According to HSE06 ΔSCF on r2SCAN geometries, an O atom (neighbours Zn at 1.88 Å (which has 4 O), Zn at 1.92 Å (4 O), In at 2.27 Å (6 O), Zn at 2.47 Å (4 O); 2.57 Å from the defect) at an O vacancy holding one H (charge -1; as H on metal; the missing O was bonded to 4 Zn; nearest metals Zn at 1.1 Å, Zn at 1.6 Å, Zn at 2.2 Å, Zn at 3.2 Å and Zn at 3.3 Å) in amorphous In-Ga-Zn oxide (In:Ga:Zn = 1:1:4) (remark: not checked against measurements; a learned potential made the glass; metals trap two of the electrons, and in HSE06 such forms are almost never as stable as charge +1; includes a lasting rearrangement of the glass; without the cell's charged background, about 0.2 eV higher per unit of positive charge) has a ΔBE(O 1s) relative to the O mean in the defect-free film of -0.88 eV.
According to PBEsol on HSE06 geometries, interstitial O in α-quartz SiO2 [P3221] (charge +1, spin 1/2, about C1 symmetry, nucleus: Si with 4 O at 1.57 to 1.78 Å, 1.78 Å from the atom with the most spin) (remark: the isotropic part lacks core polarization) has an isotropic HFCC of ²⁹Si of 11.6 MHz and an axial spin-dipolar term b of the ²⁹Si A-tensor (A∥ = a_iso + 2b) of -0.67 MHz.